DFT results

* the gas-phase reaction Ni(PMe3)3 → Ni(PMe3)2 + PMe3: a collision-limit estimate on ωB97M-V//PBE0-D3(BJ) (remark: not checked against measurements) log10 of the upper-bound first-order rate constant (s⁻¹) in the high-pressure limit at 200 °C 3.6, log10 of the upper-bound first-order rate constant (s⁻¹) in the high-pressure limit at 300 °C 6.1, log10 of the upper-bound first-order rate constant (s⁻¹) in the high-pressure limit at 400 °C 7.9